Calculated properties

Compound & Space group & Case & Method & Remark & Result \\
\hline
HfZrO4 & Cmmm & Sb on Zr's site & G₀W₀@r²SCAN + r²SCAN relaxation energies & the host's gap may be too narrow; not converged with the cell's size; not checked against measurements & transition level ε(+/-) measured from the VBM 3.61 eV \\
an extra La atom in amorphous SiOₓ with x = 1.5 & - & mean over cells' lowest sites & PBEsol on r²SCAN geometries & not checked against measurements; the glass is a bond-switching model & transition level ε(3+/+) measured from the VBM 0.08 eV; transition level ε(+/0) measured from the VBM 2.02 eV \\
Ge on In's site beside a vacancy of Se in free-standing monolayer InSe & - & - & r²SCAN+rVV10 & such values missed their lab check & transition level ε(0/-) measured from the VBM 1.42 eV; transition level ε(0/-) measured down from the CBM 0.65 eV; defect level ε(0/-1) with respect to the vacuum level -4.85 eV \\
ruthenium interstitial in amorphous TiO$_{2}$ & - & energetically preferred site of each cell, arithmetic mean over cells & DD-PBE0 on r²SCAN geometries & not checked against measurements; a learned potential made the glass; a charge between them is left out, as it didn't stay on the guest & transition level ε(2+/0) measured from the VBM 3.37 eV \\